DFT results

[r²SCAN] CaMgSb2 (space group Pmmn), (100) slab, 4.4 Å film: average nearest-neighbour interatomic distance = 2.892 Å, separation of the film's two opposite outermost atomic planes = 3.467 Å, shortest interatomic distance d_min = 2.759 Å
[r²SCAN] ScHfGe4 (space group Amm2), (010) surface, 7.6 Å film: average nearest-neighbour interatomic distance = 2.615 Å, separation of the film's two opposite outermost atomic planes = 6.481 Å, shortest interatomic distance d_min = 2.429 Å
[r²SCAN] HfNb2IrO8 (space group Cmmm), (010) surface, 10.2 Å film: average nearest-neighbour interatomic distance = 1.986 Å, separation of the film's two opposite outermost atomic planes = 9.316 Å, shortest interatomic distance d_min = 1.898 Å
[HSE] Ag2SiSe3 (space group P21/c), (010) slab, 3.4 Å film: average nearest-neighbour interatomic distance = 2.330 Å, separation of the film's two opposite outermost atomic planes = 1.855 Å, shortest interatomic distance d_min = 2.187 Å
[r²SCAN] Ca4AuSnN2 (space group Amm2), (010) slab, 5.2 Å film: average nearest-neighbour interatomic distance = 2.413 Å, separation of the film's two opposite outermost atomic planes = 3.770 Å, shortest interatomic distance d_min = 2.200 Å
[HSE] AlBP2 (space group Pmn21), (100) surface, 8.6 Å film: average nearest-neighbour interatomic distance = 2.041 Å, separation of the film's two opposite outermost atomic planes = 7.795 Å, shortest interatomic distance d_min = 1.878 Å
[HSE] Be2Zn3SSe4 (space group Cm), (010) slab, 5.7 Å film: average nearest-neighbour interatomic distance = 2.219 Å, separation of the film's two opposite outermost atomic planes = 4.234 Å, shortest interatomic distance d_min = 2.023 Å
[r²SCAN] ScNiSn (space group Pnma), (100) surface, 13.2 Å film: average nearest-neighbour interatomic distance = 2.595 Å, separation of the film's two opposite outermost atomic planes = 13.26 Å, shortest interatomic distance d_min = 2.487 Å
[HSE] SnGe3Se3Te (space group R3m), (11-20) slab, 8.1 Å film: average nearest-neighbour interatomic distance = 2.626 Å, separation of the film's two opposite outermost atomic planes = 6.378 Å, shortest interatomic distance d_min = 2.497 Å
[r²SCAN] Hf2AlC MAX phase (space group P63/mmc), (10-10) slab, 8.4 Å film: average nearest-neighbour interatomic distance = 2.366 Å, separation of the film's two opposite outermost atomic planes = 7.005 Å, shortest interatomic distance d_min = 2.183 Å
[HSE] Cs2SbOF5 (space group I4mm), (100) surface, 6.3 Å film: average nearest-neighbour interatomic distance = 2.166 Å, separation of the film's two opposite outermost atomic planes = 5.414 Å, shortest interatomic distance d_min = 1.830 Å
[r²SCAN] SrRh2Ga2 (space group P4/nmm), (100) slab, 6.5 Å film: average nearest-neighbour interatomic distance = 2.580 Å, separation of the film's two opposite outermost atomic planes = 4.373 Å, shortest interatomic distance d_min = 2.418 Å
[r²SCAN] Nb3Pd2 (space group I4/mmm), (101) slab, 5.5 Å film: average nearest-neighbour interatomic distance = 2.677 Å, separation of the film's two opposite outermost atomic planes = 5.006 Å, shortest interatomic distance d_min = 2.600 Å
[r²SCAN] TiTaMo4 (space group Cmmm), (010) slab, 14.3 Å film: average nearest-neighbour interatomic distance = 2.679 Å, separation of the film's two opposite outermost atomic planes = 12.51 Å, shortest interatomic distance d_min = 2.646 Å
[r²SCAN] AgSbS2 (space group P4mm), (100) slab, 5.5 Å film: average nearest-neighbour interatomic distance = 2.459 Å, separation of the film's two opposite outermost atomic planes = 3.149 Å, shortest interatomic distance d_min = 2.375 Å
[r²SCAN] TiAgAl2 (space group I-4m2), (100) surface, 5.8 Å film: average nearest-neighbour interatomic distance = 2.720 Å, separation of the film's two opposite outermost atomic planes = 3.860 Å, shortest interatomic distance d_min = 2.684 Å